Relaxed structures from a DFT study of these cases:
- interstitial N in Al3Ni (Pnma)
- interstitial N next to a vacancy of Al in Al3Ni (Pnma)
- interstitial N next to a vacancy of Ni in Al3Ni (Pnma)
- the rearranged defect that replaces one Al with N in Al3Ni (Pnma)

They can include metastable forms and reference structures, such as a clean host or a free molecule. Learned potentials proposed many of the starting structures, and made any amorphous part.

A periodic cell (Al144NNi48), relaxed in r2SCAN:
193
Lattice="0 -14.6165 0 -13.161 -7.3082 0 0 -7.3082 -14.3095" pbc="T T T"
Ni -4.181 -20.088 -14.051
N -12.147 -14.376 -14.14
Ni -10.681 -27.409 -14.016
Ni -10.739 -20.071 -14.046
Ni -4.138 -12.782 -14.048
Al -6.636 -23.754 -13.913
Al -6.618 -16.431 -13.909
Al -0.052 -16.42 -13.906
Al -13.081 -16.149 -13.921
Al -8.743 -25.994 -13.664
Al -8.765 -21.512 -13.665
Al -8.755 -18.685 -13.659
Al -2.198 -18.692 -13.651
Al -2.163 -14.2 -13.665
Al -2.154 -11.361 -13.668
Al -2.266 -21.494 -13.623
Al -8.685 -14.22 -13.643
Al -12.053 -25.968 -12.563
Al -12.033 -21.499 -12.563
Al -5.458 -21.518 -12.571
Al -5.467 -18.673 -12.573
Al -12.047 -18.634 -12.579
Al -5.445 -14.202 -12.573
Al -5.451 -11.369 -12.577
Al -9.936 -23.76 -12.325
Al -9.929 -16.44 -12.297
Al -3.356 -16.427 -12.318
Al -12.034 -14.115 -12.306
Al -3.365 -9.155 -12.319
Ni -7.441 -20.099 -12.193
Ni -7.418 -12.783 -12.185
Ni -0.846 -12.771 -12.196
Ni -0.897 -20.064 -12.147
Ni -5.73 -9.135 -11.656
Ni -12.309 -23.743 -11.646
Ni -12.313 -16.446 -11.58
Ni -5.719 -16.44 -11.65
Al -9.817 -20.088 -11.522
Al -3.259 -20.077 -11.495
Al -9.771 -12.773 -11.496
Al -3.222 -12.78 -11.523
Al -7.708 -22.337 -11.284
Al -7.697 -17.857 -11.28
Al -1.137 -17.834 -11.273
Al -7.676 -15.029 -11.26
Al -1.124 -15.017 -11.28
Al -7.697 -10.548 -11.278
Al -1.128 -10.547 -11.275
Al -1.161 -7.725 -11.28
Al -10.994 -25.16 -10.174
Al -10.989 -22.336 -10.182
Al -10.988 -17.875 -10.166
Al -4.421 -17.855 -10.179
Al -4.417 -15.021 -10.179
Al -4.42 -10.549 -10.178
Al -4.415 -7.718 -10.186
Al -10.968 -15.075 -10.1
Al -13.099 -20.099 -9.937
Al -6.52 -20.103 -9.941
Al -13.126 -12.77 -9.905
Al -6.512 -12.784 -9.936
Ni -9.014 -23.753 -9.809
Ni -9.002 -16.451 -9.796
Ni -2.443 -16.436 -9.806
Ni -2.442 -9.137 -9.801
Ni -10.724 -20.101 -9.266
Ni -4.153 -20.097 -9.257
Ni -10.731 -12.798 -9.271
Ni -4.143 -12.787 -9.271
Al -6.633 -16.447 -9.131
Al -0.068 -16.437 -9.135
Al -6.642 -9.13 -9.139
Al -0.068 -9.143 -9.126
Al -8.744 -21.515 -8.9
Al -8.737 -18.69 -8.898
Al -2.182 -18.677 -8.896
Al -8.73 -14.204 -8.893
Al -2.168 -14.201 -8.899
Al -8.747 -11.38 -8.904
Al -2.17 -11.375 -8.896
Al -2.181 -6.899 -8.886
Al -12.038 -21.51 -7.796
Al -5.458 -21.515 -7.796
Al -12.038 -18.687 -7.787
Al -5.46 -18.683 -7.795
Al -12.042 -14.196 -7.771
Al -5.457 -14.204 -7.798
Al -12.034 -11.374 -7.79
Al -5.451 -11.374 -7.796
Al -9.928 -23.761 -7.565
Al -3.353 -16.438 -7.556
Al -3.35 -9.136 -7.551
Al -9.926 -16.45 -7.546
Ni -7.434 -20.1 -7.423
Ni -7.432 -12.79 -7.425
Ni -0.856 -12.788 -7.425
Ni -0.858 -5.479 -7.427
Ni -12.306 -23.753 -6.893
Ni -12.305 -16.443 -6.881
Ni -5.722 -16.445 -6.884
Ni -5.721 -9.134 -6.89
Al -9.807 -20.096 -6.764
Al -9.805 -12.792 -6.757
Al -3.231 -12.787 -6.757
Al -3.23 -5.479 -6.747
Al -7.697 -17.86 -6.514
Al -1.132 -17.861 -6.519
Al -7.699 -15.03 -6.506
Al -1.123 -15.029 -6.525
Al -7.69 -10.554 -6.524
Al -1.125 -10.549 -6.511
Al -7.699 -7.719 -6.521
Al -1.128 -7.721 -6.509
Al -10.982 -22.339 -5.432
Al -10.996 -17.857 -5.405
Al -4.412 -17.86 -5.409
Al -10.992 -15.035 -5.404
Al -4.422 -15.028 -5.412
Al -10.99 -10.556 -5.416
Al -4.415 -10.548 -5.413
Al -4.412 -7.721 -5.41
Al -13.101 -20.078 -5.184
Al -6.518 -20.104 -5.172
Al -13.104 -12.795 -5.178
Al -6.516 -12.8 -5.176
Ni -9.006 -9.143 -5.073
Ni -9.016 -16.45 -5.037
Ni -2.438 -16.437 -5.045
Ni -2.436 -9.138 -5.037
Ni -10.726 -20.094 -4.527
Ni -10.722 -12.8 -4.514
Ni -4.149 -12.785 -4.508
Ni -4.144 -5.481 -4.502
Al -0.057 -16.46 -4.418
Al -6.64 -16.447 -4.367
Al -6.639 -9.133 -4.375
Al -0.068 -9.132 -4.365
Al -2.178 -14.181 -4.162
Al -8.726 -11.397 -4.153
Al -8.755 -21.523 -4.132
Al -8.738 -18.69 -4.146
Al -8.747 -14.213 -4.124
Al -2.168 -11.372 -4.12
Al -2.17 -6.895 -4.124
Al -2.163 -4.056 -4.112
Al -12.056 -21.521 -3.087
Al -12.046 -11.393 -3.052
Al -12.04 -18.699 -3.01
Al -5.457 -18.686 -3.027
Al -12.039 -14.199 -3.026
Al -5.461 -14.208 -3.031
Al -5.462 -11.376 -3.032
Al -5.456 -6.897 -3.028
Al -9.916 -9.241 -2.869
Al -9.936 -16.46 -2.781
Al -3.366 -16.45 -2.805
Al -3.353 -9.136 -2.79
Ni -7.434 -20.102 -2.662
Ni -7.435 -12.8 -2.654
Ni -0.857 -5.478 -2.651
Ni -0.856 -12.796 -2.636
Ni -12.287 -9.159 -2.216
Ni -5.727 -16.451 -2.115
Ni -12.31 -16.441 -2.119
Ni -5.728 -9.134 -2.122
Al -9.804 -20.061 -2.02
Al -9.809 -12.769 -1.988
Al -3.237 -12.793 -1.987
Al -3.224 -5.473 -1.985
Al -1.185 -15.059 -1.839
Al -7.719 -7.728 -1.753
Al -7.703 -17.865 -1.743
Al -7.711 -15.037 -1.74
Al -7.698 -10.563 -1.738
Al -1.123 -10.55 -1.742
Al -1.131 -7.718 -1.744
Al -1.079 -3.224 -1.699
Al -10.772 -7.745 -0.862
Al -4.417 -15.03 -0.657
Al -11.006 -10.522 -0.659
Al -4.42 -10.547 -0.651
Al -11.01 -17.868 -0.635
Al -10.996 -15.019 -0.647
Al -4.4 -7.72 -0.65
Al -4.385 -3.225 -0.644
Al -0.003 -12.874 -0.363
Al -13.107 -12.801 -0.397
Al -6.542 -12.806 -0.398
Al -6.514 -5.486 -0.412
Ni -9.023 -16.453 -0.266
Ni -2.427 -9.149 -0.258
Ni -8.981 -9.151 -0.238
Ni -2.381 -1.787 -0.241

A periodic cell (Al143NNi48), relaxed in r2SCAN:
192
Lattice="0 -14.6165 0 -13.161 -7.3082 0 0 -7.3082 -14.3095" pbc="T T T"
Ni -10.712 -27.403 -14.076
Ni -4.15 -20.098 -14.052
Ni -10.713 -20.109 -14.046
Ni -4.146 -12.785 -14.036
Al -6.641 -23.745 -13.905
Al -6.637 -16.445 -13.905
Al -0.065 -16.448 -13.912
Al -0.045 -9.145 -13.934
Al -8.742 -25.998 -13.666
Al -8.738 -21.521 -13.67
Al -2.183 -21.508 -13.724
Al -8.734 -18.693 -13.672
Al -2.187 -18.663 -13.72
Al -8.751 -14.202 -13.657
Al -2.172 -14.206 -13.67
Al -2.173 -11.382 -13.684
Al -12.029 -21.528 -12.569
Al -5.45 -21.506 -12.564
Al -12.021 -18.709 -12.577
Al -5.441 -18.693 -12.557
Al -11.984 -14.183 -12.576
Al -5.443 -14.208 -12.563
Al -5.445 -11.369 -12.562
Al -12.02 -26.022 -12.549
Ni -0.862 -20.083 -12.385
Al -9.896 -16.46 -12.359
Al -9.934 -23.783 -12.314
Al -3.335 -16.459 -12.328
Al -3.326 -9.107 -12.318
Ni -7.428 -20.107 -12.195
Ni -7.419 -12.788 -12.197
Ni -0.848 -12.8 -12.208
Ni -12.306 -23.774 -11.659
Ni -12.253 -16.473 -11.709
Ni -5.709 -16.448 -11.655
Ni -5.71 -9.134 -11.654
Al -9.796 -20.125 -11.537
Al -3.163 -20.091 -11.525
Al -9.784 -12.766 -11.497
Al -3.216 -12.788 -11.524
Al -1.016 -7.648 -11.368
Al -7.699 -22.347 -11.283
Al -7.683 -17.874 -11.281
Al -1.104 -17.934 -11.288
Al -1.116 -15.051 -11.289
Al -7.689 -15.03 -11.289
Al -7.688 -10.552 -11.277
Al -1.131 -10.543 -11.341
Al -11.003 -25.207 -10.153
Al -10.99 -22.36 -10.183
Al -10.931 -17.86 -10.212
Al -4.388 -17.857 -10.179
Al -10.866 -15.045 -10.227
Al -4.385 -15.03 -10.186
Al -4.388 -10.54 -10.183
Al -4.423 -7.709 -10.176
Al -13.099 -20.095 -9.954
Al -6.52 -20.116 -9.94
Al -6.505 -12.789 -9.944
Ni -9.008 -23.76 -9.806
Ni -8.96 -16.465 -9.802
Ni -2.411 -16.471 -9.807
Ni -2.445 -9.133 -9.778
N -0.895 -7.658 -9.531
Ni -10.726 -20.098 -9.288
Ni -4.149 -20.086 -9.292
Ni -4.129 -12.781 -9.274
Al -0.047 -16.471 -9.152
Ni -10.691 -12.848 -9.236
Al -0.01 -9.3 -9.211
Al -6.603 -16.429 -9.141
Al -6.628 -9.132 -9.128
Al -8.748 -21.517 -8.897
Al -8.734 -18.694 -8.891
Al -2.115 -18.708 -8.862
Al -8.689 -14.212 -8.899
Al -2.15 -14.216 -8.894
Al -8.739 -11.386 -8.904
Al -2.148 -11.38 -8.903
Al -2.298 -6.817 -8.681
Al -12.607 -14.145 -8.344
Al -12.19 -11.483 -7.893
Al -12.035 -21.528 -7.809
Al -5.448 -21.508 -7.783
Al -12.013 -18.705 -7.783
Al -5.467 -18.666 -7.802
Al -5.444 -14.199 -7.802
Al -5.449 -11.366 -7.798
Al -9.936 -23.762 -7.563
Al -3.355 -16.455 -7.553
Al -9.941 -16.408 -7.576
Al -3.359 -9.149 -7.501
Ni -7.432 -20.098 -7.421
Ni -7.418 -12.782 -7.418
Ni -0.846 -12.799 -7.413
Ni -1.002 -5.426 -7.168
Ni -12.308 -16.429 -6.954
Ni -12.3 -23.769 -6.906
Ni -5.724 -16.431 -6.878
Ni -5.73 -9.134 -6.868
Al -9.852 -12.809 -6.818
Al -3.218 -12.775 -6.755
Al -9.801 -20.109 -6.747
Al -3.327 -5.395 -6.665
Al -7.71 -17.848 -6.512
Al -1.119 -17.803 -6.472
Al -7.696 -15.024 -6.51
Al -1.115 -15.04 -6.512
Al -7.704 -10.553 -6.514
Al -1.11 -10.521 -6.542
Al -7.709 -7.721 -6.51
Al -1.058 -7.703 -6.384
Al -11.062 -14.998 -5.505
Al -11.019 -10.574 -5.46
Al -10.998 -22.346 -5.421
Al -11.002 -17.845 -5.431
Al -4.444 -17.832 -5.376
Al -4.418 -15.019 -5.408
Al -4.422 -10.544 -5.39
Al -4.422 -7.712 -5.39
Al -13.086 -20.096 -5.175
Al -6.535 -20.092 -5.16
Al -6.524 -12.793 -5.166
Al -13.1 -12.752 -5.08
Ni -9.032 -16.437 -5.047
Ni -2.444 -16.428 -5.006
Ni -9.023 -9.142 -5.042
Ni -2.434 -9.134 -5.009
Ni -10.726 -20.096 -4.506
Ni -10.73 -12.801 -4.543
Ni -4.144 -12.784 -4.499
Al -6.661 -16.43 -4.363
Al -6.651 -9.135 -4.365
Ni -4.178 -5.47 -4.442
Al -0.055 -16.439 -4.349
Al -0.052 -9.17 -4.344
Al -8.752 -21.514 -4.13
Al -8.756 -18.677 -4.131
Al -8.779 -14.207 -4.146
Al -2.168 -14.192 -4.145
Al -8.768 -11.383 -4.143
Al -2.164 -11.376 -4.148
Al -2.189 -6.878 -4.107
Al -2.179 -4.072 -4.138
Al -12.031 -21.512 -3.029
Al -12.029 -18.685 -3.027
Al -5.482 -18.674 -3.003
Al -12.025 -14.215 -3.032
Al -5.464 -14.2 -3.026
Al -12.011 -11.372 -3.019
Al -5.467 -11.378 -3.024
Al -5.475 -6.897 -3.007
Al -9.946 -16.444 -2.801
Al -3.367 -16.445 -2.777
Al -9.934 -9.138 -2.796
Al -3.36 -9.131 -2.777
Ni -7.447 -12.793 -2.666
Ni -0.854 -12.789 -2.671
Ni -7.446 -20.096 -2.647
Ni -0.851 -5.475 -2.642
Ni -12.305 -16.448 -2.102
Ni -5.738 -16.437 -2.112
Ni -12.3 -9.137 -2.105
Ni -5.731 -9.137 -2.113
Al -9.807 -20.096 -1.998
Al -9.807 -12.8 -1.989
Al -3.229 -12.785 -1.994
Al -3.237 -5.465 -1.975
Al -7.721 -15.029 -1.753
Al -1.122 -15.042 -1.78
Al -7.708 -10.557 -1.75
Al -1.128 -10.538 -1.776
Al -1.121 -3.242 -1.754
Al -7.721 -17.855 -1.742
Al -7.71 -7.718 -1.741
Al -1.12 -7.715 -1.748
Al -10.982 -17.854 -0.633
Al -10.983 -15.034 -0.642
Al -4.426 -15.029 -0.642
Al -10.976 -10.554 -0.639
Al -4.429 -10.547 -0.642
Al -10.974 -7.721 -0.65
Al -4.419 -7.716 -0.638
Al -4.419 -3.232 -0.63
Al -13.09 -20.089 -0.429
Al -13.089 -12.799 -0.405
Al -6.522 -12.796 -0.408
Al -6.519 -5.484 -0.397
Ni -9.009 -16.446 -0.257
Ni -9.001 -9.14 -0.282
Ni -2.439 -9.127 -0.285
Ni -2.43 -1.824 -0.274

A periodic cell (Al143NNi48), relaxed in r2SCAN:
192
Lattice="0 -14.6165 0 -13.161 -7.3082 0 0 -7.3082 -14.3095" pbc="T T T"
Ni -10.722 -27.403 -14.072
Ni -10.712 -20.085 -14.045
Ni -4.128 -20.105 -14.004
Ni -4.149 -12.784 -14.044
Al -6.636 -23.756 -13.905
Al -6.638 -16.446 -13.898
Al -0.034 -16.405 -13.95
Al -0.064 -9.141 -13.914
Al -8.747 -25.997 -13.663
Al -8.737 -21.512 -13.66
Al -2.14 -21.545 -13.698
Al -8.736 -18.675 -13.667
Al -2.186 -18.672 -13.737
Al -8.754 -14.198 -13.662
Al -2.166 -14.186 -13.684
Al -2.178 -11.361 -13.658
Al -11.993 -25.985 -12.572
Al -12.019 -21.488 -12.575
Al -5.469 -21.529 -12.557
Al -12.035 -18.656 -12.566
Al -5.468 -18.682 -12.553
Al -12.04 -14.18 -12.584
Al -5.449 -14.209 -12.56
Al -5.449 -11.378 -12.566
Al -3.381 -16.413 -12.355
Al -9.91 -23.761 -12.328
Ni -0.869 -20.018 -12.284
Al -9.942 -16.431 -12.319
Al -3.314 -9.055 -12.302
Ni -7.437 -20.097 -12.183
Ni -7.431 -12.796 -12.188
Ni -0.848 -12.777 -12.211
Ni -12.274 -23.727 -11.689
Ni -5.714 -9.146 -11.655
Ni -5.712 -16.456 -11.636
Ni -12.333 -16.388 -11.641
Al -9.814 -20.073 -11.526
Al -3.293 -20.149 -11.484
Al -1.097 -17.708 -11.498
Al -9.811 -12.787 -11.502
Al -3.219 -12.809 -11.524
Al -7.697 -22.339 -11.269
Al -7.711 -17.858 -11.274
Al -7.699 -15.035 -11.285
Al -1.113 -14.994 -11.278
Al -7.695 -10.554 -11.284
Al -1.128 -10.529 -11.289
Al -1.123 -7.58 -11.226
N -1.626 -20.374 -10.457
Al -10.977 -25.178 -10.176
Al -10.988 -22.339 -10.194
Al -11.012 -17.836 -10.182
Al -4.38 -15.059 -10.17
Al -10.993 -14.999 -10.169
Al -4.388 -10.556 -10.194
Al -4.385 -17.892 -10.15
Al -4.457 -7.732 -10.135
Al -13.113 -20.082 -9.949
Al -6.556 -20.094 -9.925
Al -6.506 -12.789 -9.944
Ni -9.005 -23.747 -9.807
Ni -2.384 -16.54 -9.827
Ni -9.017 -16.444 -9.809
Ni -2.421 -9.104 -9.802
Ni -10.748 -20.095 -9.279
Ni -4.129 -12.807 -9.275
Ni -4.237 -20.102 -9.182
Al -0.036 -16.485 -9.169
Ni -10.654 -12.789 -9.227
Al -1.908 -18.892 -9.131
Al -6.636 -16.438 -9.139
Al -6.64 -9.162 -9.127
Al -0.062 -9.13 -9.135
Al -8.769 -21.511 -8.892
Al -8.774 -18.681 -8.891
Al -8.72 -14.217 -8.899
Al -2.147 -14.236 -8.9
Al -8.719 -11.363 -8.897
Al -2.157 -11.372 -8.901
Al -2.133 -6.87 -8.898
Al -12.133 -14.161 -7.879
Al -12.141 -11.428 -7.895
Al -12.044 -21.528 -7.81
Al -5.493 -21.528 -7.76
Al -12.041 -18.679 -7.797
Al -5.503 -18.66 -7.773
Al -5.458 -14.207 -7.803
Al -5.451 -11.382 -7.804
Al -9.937 -23.762 -7.563
Al -3.369 -16.474 -7.589
Al -9.94 -16.431 -7.561
Al -3.361 -9.161 -7.56
Ni -7.453 -20.1 -7.422
Ni -7.434 -12.791 -7.42
Ni -0.853 -12.798 -7.428
Ni -0.921 -5.491 -7.249
Ni -12.303 -23.763 -6.898
Ni -12.299 -16.445 -6.883
Ni -5.736 -16.432 -6.876
Ni -5.728 -9.146 -6.872
Al -9.835 -12.789 -6.779
Al -3.224 -12.794 -6.761
Al -3.27 -5.424 -6.801
Al -9.823 -20.101 -6.75
Al -1.127 -17.851 -6.556
Al -7.725 -17.853 -6.51
Al -7.706 -15.023 -6.505
Al -1.118 -15.044 -6.52
Al -7.701 -10.556 -6.505
Al -1.117 -10.552 -6.514
Al -7.725 -7.73 -6.51
Al -1.104 -7.74 -6.508
Al -11.007 -10.574 -5.452
Al -11 -22.348 -5.417
Al -10.996 -17.855 -5.413
Al -4.425 -17.853 -5.405
Al -11.008 -15.006 -5.444
Al -4.405 -15.03 -5.418
Al -4.412 -10.558 -5.407
Al -4.41 -7.722 -5.41
Al -13.1 -20.1 -5.176
Al -6.533 -20.1 -5.17
Al -6.519 -12.791 -5.165
Ni -2.435 -16.457 -5.054
Al -13.071 -12.786 -5.121
Ni -9.022 -16.438 -5.037
Ni -9.022 -9.142 -5.035
Ni -2.434 -9.131 -5.045
Ni -10.734 -20.101 -4.505
Ni -10.708 -12.787 -4.496
Ni -4.139 -12.795 -4.506
Ni -4.159 -5.482 -4.506
Al -0.061 -16.467 -4.377
Al -6.647 -16.435 -4.367
Al -6.643 -9.143 -4.367
Al -0.054 -9.128 -4.365
Al -2.165 -6.875 -4.158
Al -2.162 -4.084 -4.161
Al -8.756 -21.516 -4.127
Al -8.754 -18.683 -4.127
Al -8.748 -14.204 -4.124
Al -2.163 -14.211 -4.135
Al -8.747 -11.373 -4.127
Al -2.166 -11.375 -4.131
Al -12.042 -21.515 -3.032
Al -12.037 -18.683 -3.027
Al -5.462 -18.687 -3.026
Al -12.024 -14.203 -3.022
Al -5.446 -14.205 -3.025
Al -12.027 -11.369 -3.022
Al -5.448 -11.38 -3.024
Al -5.462 -6.897 -3.029
Al -9.927 -16.442 -2.788
Al -3.351 -16.446 -2.798
Al -9.933 -9.135 -2.787
Al -3.355 -9.133 -2.795
Ni -7.438 -20.101 -2.654
Ni -0.858 -12.788 -2.655
Ni -0.854 -5.479 -2.653
Ni -7.428 -12.788 -2.649
Ni -12.3 -16.436 -2.114
Ni -5.722 -16.444 -2.121
Ni -12.306 -9.134 -2.118
Ni -5.723 -9.138 -2.117
Al -9.812 -20.098 -1.997
Al -9.799 -12.781 -1.982
Al -3.229 -12.796 -1.976
Al -3.232 -5.48 -1.996
Al -1.12 -15.035 -1.755
Al -1.121 -10.533 -1.767
Al -1.132 -7.713 -1.766
Al -1.13 -3.244 -1.757
Al -7.701 -17.861 -1.742
Al -7.695 -15.025 -1.738
Al -7.7 -10.549 -1.739
Al -7.703 -7.721 -1.738
Al -4.415 -3.246 -0.651
Al -10.979 -17.852 -0.649
Al -10.973 -15.021 -0.641
Al -4.412 -15.034 -0.636
Al -10.987 -10.539 -0.638
Al -4.426 -10.55 -0.637
Al -10.993 -7.72 -0.643
Al -4.416 -7.712 -0.649
Al -13.096 -20.079 -0.41
Al -13.089 -12.774 -0.406
Al -6.51 -12.789 -0.395
Al -6.521 -5.483 -0.4
Ni -9.002 -16.443 -0.271
Ni -9.01 -9.129 -0.261
Ni -2.433 -9.12 -0.275
Ni -2.438 -1.841 -0.282

A periodic cell (Al143NNi48), relaxed in r2SCAN:
192
Lattice="0 -14.6165 0 -13.161 -7.3082 0 0 -7.3082 -14.3095" pbc="T T T"
Ni -10.709 -27.453 -14.054
Ni -4.148 -12.785 -14.052
Ni -10.732 -20.111 -14.035
Ni -4.163 -20.096 -14.044
Al -6.646 -23.757 -13.903
Al -0.14 -16.502 -13.859
Al -6.649 -16.437 -13.914
Al -0.068 -9.145 -13.904
Al -8.771 -26.011 -13.655
Al -8.749 -21.519 -13.674
Al -2.186 -21.512 -13.701
Al -8.752 -18.691 -13.671
Al -2.19 -18.675 -13.669
Al -8.727 -14.216 -13.689
Al -2.181 -14.198 -13.667
Al -2.173 -11.377 -13.671
Al -5.473 -21.518 -12.568
Al -12.039 -18.68 -12.566
Al -5.479 -18.683 -12.577
Al -5.451 -14.204 -12.571
Al -5.448 -11.37 -12.569
Al -12.05 -21.491 -12.548
Al -12.064 -14.127 -12.538
Al -9.933 -23.731 -12.353
Al -9.936 -16.43 -12.333
Al -3.376 -16.415 -12.335
Al -3.365 -9.139 -12.339
Ni -7.448 -20.103 -12.198
Ni -0.952 -20.138 -12.211
Ni -7.416 -12.791 -12.201
Ni -0.86 -12.782 -12.191
Ni -12.293 -23.688 -11.704
Ni -12.305 -16.433 -11.666
Ni -5.745 -16.44 -11.668
Ni -5.727 -9.139 -11.652
Al -9.806 -12.868 -11.571
Al -9.809 -20.098 -11.518
Al -3.267 -20.11 -11.526
Al -3.224 -12.792 -11.515
Al -7.713 -22.341 -11.28
Al -7.711 -17.867 -11.282
Al -1.084 -17.844 -11.35
Al -7.707 -15.029 -11.292
Al -1.141 -15.014 -11.269
Al -7.701 -10.56 -11.278
Al -1.13 -10.542 -11.288
Al -1.121 -7.728 -11.324
Al -10.8 -25.275 -10.358
N -12.649 -25.167 -10.263
Al -10.979 -22.317 -10.184
Al -10.986 -17.856 -10.186
Al -4.456 -17.858 -10.2
Al -10.975 -15.052 -10.179
Al -4.423 -15.021 -10.186
Al -4.4 -10.54 -10.18
Al -4.422 -7.722 -10.177
Al -12.963 -12.553 -10.061
Al -13.104 -20.089 -9.938
Al -6.536 -20.108 -9.943
Al -6.508 -12.79 -9.948
Ni -9.014 -23.752 -9.798
Ni -9.001 -16.464 -9.803
Ni -2.465 -16.456 -9.829
Ni -2.422 -9.104 -9.808
Ni -10.728 -20.091 -9.263
Ni -4.18 -20.105 -9.276
Ni -10.651 -12.832 -9.261
Ni -4.143 -12.774 -9.268
Al -0.128 -16.486 -9.09
Al -6.641 -16.439 -9.133
Al -6.638 -9.131 -9.14
Al -0.052 -9.139 -9.15
Al -2.137 -6.841 -8.954
Al -8.75 -21.512 -8.888
Al -8.745 -18.688 -8.888
Al -2.272 -18.679 -8.887
Al -8.699 -14.234 -8.899
Al -2.185 -14.201 -8.897
Al -8.717 -11.379 -8.866
Al -2.16 -11.361 -8.896
Al -12.032 -21.528 -7.807
Al -5.467 -21.514 -7.791
Al -12.036 -18.68 -7.792
Al -5.463 -18.681 -7.797
Al -12.05 -14.205 -7.85
Al -5.451 -14.208 -7.797
Al -5.455 -11.371 -7.799
Al -11.94 -11.421 -7.713
Al -9.934 -23.764 -7.557
Al -9.928 -16.447 -7.551
Al -3.363 -16.416 -7.559
Al -3.346 -9.113 -7.562
Ni -0.832 -5.444 -7.482
Ni -7.44 -20.099 -7.411
Ni -7.416 -12.798 -7.41
Ni -0.845 -12.797 -7.429
Ni -12.297 -23.764 -6.88
Ni -12.306 -16.442 -6.893
Ni -5.729 -16.447 -6.877
Ni -5.722 -9.137 -6.884
Al -3.222 -12.79 -6.754
Al -3.215 -5.504 -6.759
Al -9.815 -20.096 -6.742
Al -9.764 -12.847 -6.743
Al -7.713 -17.86 -6.503
Al -1.116 -17.852 -6.543
Al -7.699 -15.042 -6.497
Al -1.113 -15.024 -6.507
Al -7.694 -10.555 -6.498
Al -1.121 -10.545 -6.517
Al -7.707 -7.726 -6.511
Al -1.117 -7.701 -6.534
Al -11 -22.332 -5.405
Al -11.004 -17.859 -5.399
Al -4.401 -17.859 -5.422
Al -11.007 -15.044 -5.416
Al -4.411 -15.029 -5.405
Al -10.981 -10.526 -5.365
Al -4.406 -10.55 -5.415
Al -4.408 -7.721 -5.412
Al -13.097 -20.08 -5.157
Al -6.516 -20.099 -5.169
Al -13.108 -12.784 -5.191
Al -6.519 -12.802 -5.161
Ni -9.024 -16.453 -5.012
Ni -2.428 -16.441 -5.049
Ni -9.011 -9.137 -5.03
Ni -2.429 -9.13 -5.047
Ni -10.732 -20.1 -4.489
Ni -10.734 -12.792 -4.526
Ni -4.14 -12.788 -4.502
Ni -4.136 -5.479 -4.512
Al -6.641 -16.451 -4.367
Al -0.061 -16.45 -4.366
Al -6.638 -9.134 -4.371
Al -0.066 -9.141 -4.353
Al -8.75 -21.512 -4.125
Al -8.752 -18.693 -4.118
Al -8.768 -14.217 -4.12
Al -2.158 -14.2 -4.123
Al -8.746 -11.384 -4.124
Al -2.161 -11.374 -4.126
Al -2.153 -6.897 -4.134
Al -2.157 -4.064 -4.139
Al -12.035 -21.502 -3
Al -12.027 -18.691 -2.977
Al -5.448 -18.686 -3.033
Al -12.036 -14.218 -3.032
Al -5.456 -14.205 -3.023
Al -12.036 -11.384 -3.02
Al -5.462 -11.382 -3.032
Al -5.451 -6.895 -3.035
Al -3.344 -16.438 -2.794
Al -9.932 -9.131 -2.778
Al -3.35 -9.127 -2.794
Al -9.951 -16.508 -2.739
Ni -7.447 -12.803 -2.653
Ni -7.426 -5.486 -2.654
Ni -0.85 -5.482 -2.657
Ni -0.852 -12.79 -2.627
Ni -12.312 -16.461 -2.079
Ni -5.72 -16.449 -2.126
Ni -12.306 -9.135 -2.116
Ni -5.725 -9.139 -2.131
Al -9.788 -20.109 -1.957
Al -9.817 -12.797 -1.978
Al -3.231 -12.795 -1.983
Al -3.224 -5.482 -1.991
Al -7.695 -7.731 -1.752
Al -1.123 -3.24 -1.751
Al -7.688 -17.868 -1.736
Al -7.707 -15.047 -1.748
Al -1.111 -15.021 -1.738
Al -7.701 -10.557 -1.745
Al -1.145 -10.549 -1.744
Al -1.114 -7.722 -1.728
Al -4.432 -7.713 -0.651
Al -4.414 -3.244 -0.652
Al -11.003 -15.039 -0.635
Al -4.427 -15.034 -0.641
Al -10.997 -10.559 -0.645
Al -4.431 -10.551 -0.649
Al -11 -7.741 -0.615
Al -11.075 -17.867 -0.442
Al -13.103 -12.792 -0.401
Al -6.529 -12.801 -0.407
Al -6.517 -5.486 -0.401
Al -13.075 -19.964 -0.298
Ni -9.018 -16.456 -0.273
Ni -9.015 -9.151 -0.274
Ni -2.472 -9.124 -0.282
Ni -2.437 -1.829 -0.278
